According to HSE06, ordered PbSi0.25Ge0.75 (space group R3m) (in the unit cell of Sn4SiGe3) has a computed band gap of 0.00 eV.
At the HSE06 level, CoW2 (space group I4/mcm) shows a computed band gap of 0.00 eV.
According to DD-r2SCANH, NaCd2GaSe4 (space group I-42m) has a computed band gap of 2.51 eV.
According to HSE06, LiInGeF6 (space group P312) has a computed band gap of 4.92 eV.
At the HSE12 level, ordered LiSn0.5Ge0.5As (space group P1) shows a computed band gap of 0.00 eV.
According to M08-HX, Rb3K3Hg3Te2Se (space group Imm2) (at 2 GPa) has a computed band gap of 4.53 eV.
At the HSE06 level, AlAg5 (space group P4/mmm) (-1.5% strain applied along the [100] axis) shows a computed band gap of 0.00 eV.
At the optB86b-vdW level, TiLiKRbOF5 (space group Imm2) shows a computed band gap of 4.12 eV.
At the HSEsol level, In2AlPd9 (space group Immm) (+2.4% biaxial strain in (001), no Poisson relaxation) shows a computed band gap of 0.00 eV.
At the WC level, ZrSc3N4 (space group Cmmm) (in the unit cell of Sc3TiN4) shows a computed band gap of 0.00 eV.
According to HSE06, C15 Cr2Nb has a computed band gap of 0.00 eV.
At the r2SCAN level, ordered Hg0.375Zn0.625S0.625Se0.375 (space group P3m1) (ε_biax = -1.2% in the (0001) plane) (remark: doubtful: the gap is so narrow that the bands may be crossed or inverted) shows a computed band gap of 0.08 eV.